Calculated properties

AgNiF6 [P-1, triclinic]
functional: r2SCAN+U+rVV10
compression modulus: 51 GPa

Ca14Ti13H2O39 [Pm, monoclinic]
functional: r²SCAN
compression modulus: 141 GPa

Na2W6N9 [P-62m, hexagonal]
functional: r²SCAN
compression modulus: 185 GPa

Ta2RuAu [P4/mmm, tetragonal]
functional: r²SCAN
compression modulus: 226 GPa

Tl23Cu8MoBr48 [P-1]
functional: r2SCAN+U+rVV10
compression modulus: 27 GPa

Hf6CN2 [P-31m, trigonal]
functional: r²SCAN
compression modulus: 172 GPa

MgNiGeO4 [Imma, orthorhombic]
functional: r2SCAN+U
compression modulus: 192 GPa

Ta2CN [I4_1/amd, tetragonal]
functional: r²SCAN
compression modulus: 328 GPa

Ti4GaC3Sb [R3m]
functional: r²SCAN
compression modulus: 161 GPa

Hf7AsO16 [P1]
functional: r²SCAN
compression modulus: 206 GPa

LiW3Si6 [P4/nmm, tetragonal]
functional: r2SCAN+rVV10
compression modulus: 145 GPa

MnFe3Pd5 [C2, monoclinic]
functional: r²SCAN
compression modulus: 163 GPa